Calculated properties

- B1 magnesia, As_i, charge state +3, free-carrier scattering neglected, defect concentration 1 × 10²⁰ cm⁻³: HSE06 (partly with r2SCAN force constants) + T-matrix and Boltzmann transport (remark: the same calculation in r2SCAN missed its lab check on dopants that give free carriers; the defect's scattering is probably a little low) phononic thermal conductivity kph at 200 K 38.8 W/m·K, phononic thermal conductivity kph at 400 K 24.0 W/m·K, phononic thermal conductivity kph at 600 K 17.3 W/m·K
- monoclinic zirconium oxide (P21/c, no. 14), Ga_Zr, q = -1, defect density 1×10²⁰ cm⁻³, without phonon-carrier scattering, orientational average: r2SCAN + T-matrix and Boltzmann transport (remark: this method missed its lab check on dopants that give free carriers; the defect's scattering is probably a little low; the host's anharmonic force constants fit less well than usual) phononic thermal conductivity kph at 200 K 13.8 W/m·K, phononic thermal conductivity kph at 400 K 7.22 W/m·K, phononic thermal conductivity kph at 600 K 5.13 W/m·K
- ZB indium(III) arsenide, Cu_i, charge state +1, free-carrier scattering neglected, defect concentration 1 × 10²⁰ cm⁻³: PBEsol (partly with r2SCAN force constants) + T-matrix and Boltzmann transport (remark: the same calculation in r2SCAN missed its lab check on dopants that give free carriers; the defect's scattering is probably a little low; the host's gap nearly or wholly closes in this functional) phononic thermal conductivity kph at 200 K 19.2 W/m·K, phononic thermal conductivity kph at 400 K 9.93 W/m·K, phononic thermal conductivity kph at 600 K 6.53 W/m·K
- diamond cubic Si (Fd-3m), Zr on Si's site, neutral, Zr relaxed off the site, 1e20 defects/cm³: HSE06 (partly with r2SCAN force constants) + T-matrix and Boltzmann transport (remark: the same calculation in r2SCAN missed its lab check; from a small supercell, whose images affect the defect strongly) phononic thermal conductivity kph at 200 K 91.3 W/m·K, phononic thermal conductivity kph at 400 K 51.6 W/m·K, phononic thermal conductivity kph at 600 K 37.7 W/m·K
- wurtzite GaN (P63mc), Sn on Ga's site, charge +1, no free-carrier scattering, 1e20 defects/cm³, averaged over directions: HSE06 (partly with r2SCAN force constants) + T-matrix and Boltzmann transport (remark: the same calculation in r2SCAN missed its lab check on dopants that give free carriers; the defect's scattering is probably a little low) phononic thermal conductivity kph at 200 K 247 W/m·K, phononic thermal conductivity kph at 400 K 123 W/m·K, phononic thermal conductivity kph at 600 K 83.3 W/m·K
- 4H-SiC (P63mc), Sc on C's site, 4H polytype, hexagonal (h) C site, charge +1, Sc relaxed off the site, like an interstitial beside a vacancy, no free-carrier scattering, 1e20 defects/cm³, averaged over directions: HSE06 (partly with r2SCAN force constants) + T-matrix and Boltzmann transport (remark: the same calculation in r2SCAN missed its lab check on dopants that give free carriers; the defect's scattering is probably a little low; from a small supercell, whose images affect the defect strongly) phononic thermal conductivity kph at 200 K 319 W/m·K, phononic thermal conductivity kph at 400 K 135 W/m·K, phononic thermal conductivity kph at 600 K 92.1 W/m·K
- α-gallia (R-3c, no. 167), Zn_Ga, q = -1, defect density 1×10²⁰ cm⁻³, without phonon-carrier scattering, orientational average: PBEsol (partly with r2SCAN force constants) + T-matrix and Boltzmann transport (remark: the same calculation in r2SCAN missed its lab check on dopants that give free carriers; the defect's scattering is probably a little low) phononic thermal conductivity kph at 200 K 25.1 W/m·K, phononic thermal conductivity kph at 400 K 10.7 W/m·K, phononic thermal conductivity kph at 600 K 6.97 W/m·K
- ZB gallium(III) arsenide, Ge_As, charge state -1, free-carrier scattering neglected, defect concentration 1 × 10²⁰ cm⁻³: HSE06 (partly with r2SCAN force constants) + T-matrix and Boltzmann transport (remark: the same calculation in r2SCAN missed its lab check on dopants that give free carriers; the defect's scattering is probably a little low; the change in the bonds probably reaches beyond the atoms calculated) phononic thermal conductivity kph at 200 K 67.6 W/m·K, phononic thermal conductivity kph at 400 K 31.3 W/m·K, phononic thermal conductivity kph at 600 K 19.8 W/m·K